Calculated properties

At the DFT (r2SCAN) level, YFe2B2 (#139) (remark: the magnetic order is undecided) shows a net spin moment of 0.59 Bohr magnetons per atom.
At the DFT (r2SCAN) level, PdAl4Si (#166) shows an enthalpy of formation of -0.31 eV/atom.
According to r2SCAN+rVV10, La3AgSnSe7 (#173) has a mass per unit volume of 6.22 g/cc, a decomposition energy (negative if stable) of -19 meV atom⁻¹ and an E_coh of 4.81 eV/atom. When it is measured, the density is 6.29 g/cm³ (hexagonal, single crystal, X-ray density).
According to DFT (r2SCAN), Ba3HfTa4O15 (Pc) has a mass per unit volume of 7.98 g/cc, a decomposition energy (negative if stable) of 5 meV atom⁻¹ and an E_coh of 7.14 eV/atom.
According to hybrid DFT (HSE06), Pb6SnO8 (#216) has an electron Fermi-surface complexity factor calculated with the HSE06 hybrid functional of 4, a m_e* (HSE06, lightest direction) of 0.85 m_0, a largest principal electron effective mass (HSE06) of 0.85 m_0, a minimum vertical separation between the two lowest conduction bands near the CBM (HSE06) of 0.81 eV, an assured electron complexity factor (HSE06) of 4 and an assured electron density-of-states effective mass (HSE06) of 2.13 m_0.
According to G₀W₀@HSE06, BiP5 (#2) (start: HSE06) has a min. E_g^dir (G0W0, HSE06 start) of 0.35 eV and a smallest vertical gap relative to the band gap E_g, both from HSE06-based G₀W₀ of 0.00 eV.
According to r2SCAN+rVV10, SrAuAs (#194) has a net spin moment of 0.00 Bohr magnetons per atom.
At the DFT (r2SCAN) level, HfS (Fm-3m) (no spin) shows a mass per unit volume of 10.25 g/cc, an E_coh of 5.90 eV/atom and a total density of states (TDOS) at E_F of 0.579 per eV per atom.
According to r2SCAN, harmonic, Na2AuAs (#63) has a lowest Γ-point optical phonon frequency (r2SCAN, negative if imaginary) of 48 cm-1, a highest Γ-point phonon frequency without LO-TO splitting (r2SCAN) of 232 cm-1, a lowest wavenumber of the cell-doubling phonons calculated with r2SCAN (negative if imaginary) of 32 cm-1, a wavenumber of the largest imaginary mode at the r²SCAN level (written as negative, 0 if absent) of 0 cm-1, an ω_max (r2SCAN) of 247 cm-1 and a mean vibrational frequency from the r²SCAN functional of 124 cm-1.
At the DFT (r2SCAN) level, GaVO4 (#82) shows a mass per unit volume of 2.63 g/cc, a decomposition energy (negative if stable) of 37 meV atom⁻¹ and an E_coh of 5.44 eV/atom.
At the hybrid DFT (HSE06) level, BaIn2Te4 (#97) shows a theoretical bandgap energy of 1.52 eV.
According to DFT (r2SCAN), NaScP2S6 (#163) has a shear elastic modulus of 12 GPa and an elastic modulus of 30 GPa.
At the r2SCAN+rVV10 level, FeAl31Bi16P16 (C2) shows a V/N of 25.3 Å^3/atom.
According to r2SCAN+rVV10, Rb2Te5 (#12) has a mass per unit volume of 4.91 g/cc, a decomposition energy (negative if stable) of -21 meV atom⁻¹ and an E_coh of 2.65 eV/atom.
At the HSEsol level, RhZn15Sn16Sb32 (#81) shows a theoretical bandgap energy of 0.00 eV.
At the a hydrogen-like model (on r2SCAN+rVV10's band mass) level, interstitial chlorine (Cl_i) in Hg2CdTe2S (#36) (remark: a hydrogen-like estimate) shows a position of the defect's donor level below E_CBM of 0.00 eV and a trap depth of the deepest defect level, relative to the nearest band edge of 0.00 eV.